Simulation summary

CH3CH2CH2 adsorbed on the N/Ti-terminated TiN(100) surface
functional: optB88-vdW//rev-vdW-DF2
remark: the same calculation in rev-vdW-DF2 missed its lab check
E_f (vs. CH4(g), H2(g)): 1.69 eV